Simulation summary

monoclinic hafnia (space group P21/c), rhodium atom occupying a hafnium lattice site, total spin moment of 1 μB in the -2 charge state and 0 μB in the -3 charge state, with a metastable structure in the -2 charge state; DD-r²SCAN (remark: the host also self-traps holes; such values missed their lab check); spectral width of the emission at T = 0 K (h⁺ capture, initial q = -3): 0.49 eV
β-silicon nitride, platinum atom occupying a silicon lattice site, total magnetization (μB): 1 for q = -3, 0 for q = -4; DD-r²SCAN (remark: an unsure charge correction; such values missed their lab check); PL band width W(0 K) for electron capture by the -3 state: 0.48 eV; spectral width of the emission at T = 0 K (h⁺ capture, initial q = -4): 0.48 eV